First-principles data

- a-Ga-Zn-O (cation ratio Ga:Zn = 1:5), O atom (bonded to 4 Zn; 3.77 Å from the defect) at an O vacancy (charge +2; the missing O was bonded to 4 Zn; nearest metals Zn at 2.0 Å, Zn at 2.2 Å, Zn at 2.6 Å, Zn at 2.9 Å and Zn at 3.3 Å): HSE06 on r²SCAN geometries (remark: such values missed their lab check; a learned potential made the glass; the sign means little, as η is near 1) ¹⁷O C_Q -1.55 MHz
- amorphous Ga-Zn oxide (Ga:Zn = 1:2), O atom (bonded to 1 Ga and 3 Zn; 2.74 Å from the defect) at an O vacancy with one H 3.8 Å away (charge -1; as H on metal; the missing O was bonded to 2 Ga and 1 Zn; the metals nearest to the vacant site are Zn at 1.7 Å, Ga at 1.8 Å, Zn at 2.1 Å, Zn at 2.4 Å and Zn at 2.8 Å): LAK on r²SCAN geometries (remark: such values missed their lab check; a learned potential made the glass; metals trap two of the electrons, and in HSE06 such forms are almost never as stable as charge +1; the sign means little, as η is near 1) ¹⁷O C_Q 0.95 MHz
- amorphous phase of In-Ga-Zn-O with 4:1:1 cation stoichiometry, O atom (bonded to 2 In and 1 Ga; 2.55 Å from the defect) at interstitial H (charge -1; as H on metal; nearest metals Ga at 1.6 Å, In at 2.0 Å, In at 3.1 Å, In at 3.3 Å and In at 3.4 Å): r2SCAN meta-GGA (remark: such values missed their lab check; a learned potential made the glass; usually not the lowest form at this charge; includes a lasting rearrangement of the glass) ¹⁷O C_Q 4.93 MHz, η (EFG) 0.61
- amorphous phase of In-Ga-Zn-O with 2:3:1 cation stoichiometry, O atom (bonded to 2 In and 1 Ga; 2.67 Å from the defect) at an O vacancy (charge +2; the missing O was bonded to 4 In; nearest metals In at 2.2 Å, In at 2.4 Å, In at 2.6 Å, Ga at 2.7 Å and In at 2.8 Å): HSE06 on r²SCAN geometries (remark: such values missed their lab check; a learned potential made the glass) ¹⁷O C_Q 5.81 MHz
- amorphous phase of In-Ga-Zn-O with 2:1:3 cation stoichiometry, O atom (bonded to 1 In and 3 Zn at 1.93 to 2.20 Å), undefected host, quenched structure no. 7: HSE06 on r²SCAN geometries (remark: such values missed their lab check; a learned potential made the glass) ¹⁷O C_Q -1.75 MHz
- amorphous form of Ga₂O₃, O atom (bonded to 3 Ga; 1.97 Å from the defect) at an O vacancy with one H 3.0 Å away (charge -1; as H on metal; the missing O was bonded to 3 Ga; the metals nearest to the vacant site are Ga at 1.0 Å, Ga at 1.8 Å, Ga at 2.5 Å, Ga at 3.0 Å and Ga at 3.2 Å): HSE06 on r²SCAN geometries (remark: such values missed their lab check; a learned potential made the glass; metals trap two of the electrons; includes a lasting rearrangement of the glass) ¹⁷O C_Q 3.71 MHz
- amorphous phase of In-Ga-Zn-O with 2:1:2 cation stoichiometry, O atom (bonded to 2 In and 2 Zn at 1.95 to 2.20 Å), undefected host, quenched structure no. 5: HSE06 on r²SCAN geometries (remark: such values missed their lab check; a learned potential made the glass) ¹⁷O C_Q 2.51 MHz
- a-Ga-Zn-O (cation ratio Ga:Zn = 1:1), O atom (bonded to 1 Ga and 3 Zn at 1.87 to 2.13 Å), undefected host, quenched structure no. 5: r2SCAN meta-GGA (remark: such values missed their lab check; a learned potential made the glass) ¹⁷O C_Q -3.79 MHz, η (EFG) 0.89
- a-In-Ga-O (cation ratio In:Ga = 1:5), O atom (bonded to 3 Ga; 2.95 Å from the defect) at an O vacancy (charge 0; the missing O was bonded to 3 Ga; nearest metals Ga at 1.4 Å, Ga at 1.8 Å, Ga at 2.2 Å, Ga at 3.4 Å and Ga at 3.4 Å): HSE06 on r²SCAN geometries (remark: such values missed their lab check; a learned potential made the glass) ¹⁷O C_Q 4.81 MHz
- amorphous phase of In-Ga-Zn-O with 1:4:1 cation stoichiometry, O atom (bonded to 1 In and 2 Ga; 3.28 Å from the defect) at an O vacancy (charge +2; the missing O was bonded to 1 Ga and 2 Zn; nearest metals Ga at 2.2 Å, Zn at 2.4 Å, Zn at 2.6 Å, Ga at 3.2 Å and Ga at 3.5 Å): HSE06 on r²SCAN geometries (remark: such values missed their lab check; a learned potential made the glass; includes a lasting rearrangement of the glass) ¹⁷O C_Q 6.21 MHz
- amorphous phase of In-Ga-Zn-O with 10:1:1 cation stoichiometry, O atom (neighbours In at 2.04 Å (which has 6 O), In at 2.12 Å (6 O), In at 2.13 Å (6 O); 3.47 Å from the defect) at an O vacancy holding one H (charge +1; as H on metal; the missing O was bonded to 4 In; nearest metals In at 2.0 Å, In at 2.5 Å, In at 2.6 Å, In at 3.4 Å and In at 4.2 Å): r2SCAN meta-GGA (remark: such values missed their lab check; a learned potential made the glass) ¹⁷O C_Q 5.88 MHz, η (EFG) 0.36
- a-In-Zn-O (cation ratio In:Zn = 5:1), O atom (bonded to 4 In at 2.11 to 2.31 Å), undefected host, quenched structure no. 5: HSE06 on r²SCAN geometries (remark: such values missed their lab check; a learned potential made the glass) ¹⁷O C_Q 2.77 MHz
- amorphous phase of In-Ga-Zn-O with 1:2:1 cation stoichiometry, O atom (bonded to 2 In, 1 Ga and 1 Zn at 1.97 to 2.17 Å), undefected host, quenched structure no. 8: HSE06 on r²SCAN geometries (remark: such values missed their lab check; a learned potential made the glass) ¹⁷O C_Q 2.48 MHz
- amorphous phase of In-Ga-Zn-O with 5:1:3 cation stoichiometry, O atom (bonded to 2 In and 2 Zn at 2.02 to 2.26 Å), undefected host, quenched structure no. 6: HSE06 on r²SCAN geometries (remark: such values missed their lab check; a learned potential made the glass) ¹⁷O C_Q 4.38 MHz
- a-In-Zn-O (cation ratio In:Zn = 1:3), O atom (bonded to 2 In and 1 Zn at 1.90 to 2.12 Å), undefected host, quenched structure no. 5: r2SCAN meta-GGA (remark: such values missed their lab check; a learned potential made the glass) ¹⁷O C_Q -3.05 MHz, η (EFG) 0.77
- a-In-Zn-O (cation ratio In:Zn = 2:1), O atom (bonded to 2 In and 2 Zn; 3.78 Å from the defect) at an O vacancy (charge +2; the missing O was bonded to 2 In and 1 Zn; nearest metals In at 2.4 Å, Zn at 2.6 Å, In at 2.8 Å, In at 3.0 Å and In at 3.1 Å): HSE06 on r²SCAN geometries (remark: such values missed their lab check; a learned potential made the glass) ¹⁷O C_Q 2.35 MHz
- a-In-Zn-O (cation ratio In:Zn = 1:1), O atom (bonded to 2 In and 2 Zn; 2.89 Å from the defect) at interstitial H (charge -1; as a hydroxyl; nearest metals In at 2.6 Å, Zn at 2.6 Å, In at 2.6 Å, In at 2.9 Å and Zn at 2.9 Å): HSE06 on r²SCAN geometries (remark: such values missed their lab check; a learned potential made the glass; metals trap two of the electrons, and in HSE06 such forms are almost never as stable as charge +1; includes a lasting rearrangement of the glass) ¹⁷O C_Q -2.45 MHz
- a-Ga-Zn-O (cation ratio Ga:Zn = 5:1), O atom (bonded to 1 Ga and 2 Zn at 1.81 to 2.13 Å), undefected host, quenched structure no. 5: HSE06 on r²SCAN geometries (remark: such values missed their lab check; a learned potential made the glass) ¹⁷O C_Q 5.05 MHz
- a-In-Zn-O (cation ratio In:Zn = 1:2), O atom (bonded to 2 In and 2 Zn; 3.08 Å from the defect) at interstitial H (charge -1; as H on metal; nearest metals Zn at 1.6 Å, Zn at 1.7 Å, In at 2.8 Å, Zn at 2.8 Å and Zn at 3.3 Å): LAK on r²SCAN geometries (remark: such values missed their lab check; a learned potential made the glass; usually not the lowest form at this charge) ¹⁷O C_Q 2.92 MHz
- amorphous phase of In-Ga-Zn-O with 3:1:1 cation stoichiometry, O atom (bonded to 2 Ga and 1 Zn; 3.56 Å from the defect) at interstitial H (charge -1; as H on metal; nearest metals In at 1.8 Å, In at 1.9 Å, In at 3.1 Å, In at 3.3 Å and Ga at 3.4 Å): HSE06 on r²SCAN geometries (remark: such values missed their lab check; a learned potential made the glass; usually not the lowest form at this charge) ¹⁷O C_Q 6.31 MHz
- amorphous In-Ga-Zn oxide (In:Ga:Zn = 3:2:1), O atom (bonded to 1 In and 2 Ga; 3.91 Å from the defect) at interstitial H (charge -1; as a hydroxyl; nearest metals Ga at 2.4 Å, In at 2.7 Å, Ga at 2.8 Å, Ga at 3.0 Å and Ga at 3.0 Å): HSE06 on r²SCAN geometries (remark: such values missed their lab check; a learned potential made the glass; metals trap two of the electrons, and in HSE06 such forms are almost never as stable as charge +1) ¹⁷O C_Q 2.55 MHz
- melt-quenched amorphous InGaZnO₄ (quench rate 3 K/ps), O atom (bonded to 2 In and 1 Zn; 3.51 Å from the defect) at an O vacancy (charge +2; the missing O was bonded to 2 Ga and 2 Zn; nearest metals Ga at 2.1 Å, Zn at 2.2 Å, Zn at 2.3 Å, Ga at 2.4 Å and In at 3.4 Å): r2SCAN meta-GGA (remark: such values missed their lab check; a learned potential made the glass) ¹⁷O C_Q 5.35 MHz, η (EFG) 0.43
- amorphous phase of In-Ga-Zn-O with 1:1:2 cation stoichiometry, O atom (bonded to 1 Ga and 2 Zn; 3.17 Å from the defect) at an O vacancy holding two H (charge 0; as two H on metals; the missing O was bonded to 1 Ga and 2 Zn; nearest metals Ga at 1.9 Å, Zn at 1.9 Å, Zn at 2.1 Å, Zn at 3.1 Å and Ga at 3.3 Å): LAK on r²SCAN geometries (remark: such values missed their lab check; a learned potential made the glass) ¹⁷O C_Q 4.29 MHz
- a-Ga-Zn-O (cation ratio Ga:Zn = 2:1), O atom (bonded to 1 Ga and 2 Zn; 2.79 Å from the defect) at an O vacancy holding one H (charge +1; as H on metal; the missing O was bonded to 2 Ga and 2 Zn; nearest metals Ga at 1.7 Å, Ga at 2.2 Å, Zn at 2.5 Å, Zn at 2.5 Å and Zn at 2.9 Å): LAK on r²SCAN geometries (remark: such values missed their lab check; a learned potential made the glass) ¹⁷O C_Q 4.96 MHz
- a-In-Ga-O (cation ratio In:Ga = 2:1), O atom (bonded to 4 In; 3.67 Å from the defect) at interstitial H (charge -1; as a hydroxyl; nearest metals Ga at 2.5 Å, In at 2.5 Å, In at 2.9 Å, In at 2.9 Å and Ga at 2.9 Å): LAK on r²SCAN geometries (remark: such values missed their lab check; a learned potential made the glass; metals trap two of the electrons, and in HSE06 such forms are almost never as stable as charge +1; includes a lasting rearrangement of the glass) ¹⁷O C_Q 2.27 MHz
- amorphous In-Ga-Zn oxide (In:Ga:Zn = 1:3:2), O atom (bonded to 2 Ga and 1 Zn; 2.62 Å from the defect) at interstitial H (charge -1; as H on metal; nearest metals Ga at 1.8 Å, Zn at 1.8 Å, Zn at 2.8 Å, In at 2.9 Å and Ga at 3.1 Å): HSE06 on r²SCAN geometries (remark: such values missed their lab check; a learned potential made the glass; usually not the lowest form at this charge) ¹⁷O C_Q 4.96 MHz
- a-In-Ga-O (cation ratio In:Ga = 3:1), O atom (bonded to 3 In and 1 Ga; 2.97 Å from the defect) at an O vacancy (charge 0; the missing O was bonded to 2 In and 1 Ga; nearest metals In at 1.9 Å, In at 2.1 Å, Ga at 2.1 Å, In at 3.4 Å and In at 3.5 Å): LAK on r²SCAN geometries (remark: such values missed their lab check; a learned potential made the glass; it may ionize in a larger cell) ¹⁷O C_Q -2.86 MHz
- amorphous phase of In-Ga-Zn-O with 2:1:1 cation stoichiometry, O atom (bonded to 4 In; 2.72 Å from the defect) at interstitial H (charge +1; as a hydroxyl; nearest metals In at 2.5 Å, In at 2.5 Å, Ga at 2.5 Å, Ga at 2.5 Å and In at 2.9 Å): r2SCAN meta-GGA (remark: such values missed their lab check; a learned potential made the glass) ¹⁷O C_Q 1.40 MHz, η (EFG) 0.80
- amorphous form of In₂O₃, O atom (bonded to 4 In; 2.71 Å from the defect) at an O vacancy holding one H (charge +1; as H on metal; the missing O was bonded to 4 In; nearest metals In at 2.0 Å, In at 2.3 Å, In at 2.4 Å, In at 2.8 Å and In at 4.0 Å): r2SCAN meta-GGA (remark: such values missed their lab check; a learned potential made the glass) ¹⁷O C_Q 2.07 MHz, η (EFG) 0.69